DFT results

Formula & Symmetry & System & Theory & Average nearest-neighbor distance [Å] & Distance between the outermost atomic planes [Å] & Average interlayer spacing [Å] \\
\hline
W2SSe2Te & Cm & 2D slab, 2L & r2SCAN+D3(BJ) & 2.501 & 10.24 & 6.726 \\